crystal; symmetry; functional; V/N [Å^3/atom]
RbZnAlBr6; P312; HSE06 hybrid DFT; 33.5